Calculated properties

Ba2VI6 in No. 14 was studied in r²SCAN+U+rVV10, where its shear modulus of elasticity equals 10 GPa and its Young's modulus equals 25 GPa.

Within r2SCAN, MnGa15As15Te in R3m is found to have a shear modulus of elasticity of 43 GPa and a Young's modulus of 106 GPa.

Within r2SCAN, Sc4CuAu3 in No. 229 is found to have a shear modulus of elasticity of 43 GPa and a Young's modulus of 114 GPa.

BeBCN3 in No. 20 was studied in r2SCAN, where its shear modulus of elasticity equals 341 GPa and its Young's modulus equals 774 GPa.